According to r²SCAN with half a core hole, an O atom (of a hydroxyl; neighbours Ga at 1.84 Å (which has 4 O), Zn at 2.00 Å (4 O); H at 0.982 Å; 0.98 Å from the defect) at interstitial H (charge +1; as a hydroxyl; nearest metals Ga at 2.3 Å, Zn at 2.6 Å, Zn at 2.8 Å, Ga at 3.3 Å and In at 3.5 Å) in amorphous InGaZnO4 of low density (5.24 g/cm³) (remark: such values missed their lab check; a learned potential made the glass) has a shift of the onset of the O K-edge absorption (relative to the same atom without the defect) of 2.05 eV and a shift of the centroid of the O K-edge absorption (relative to the same atom without the defect) of 1.34 eV.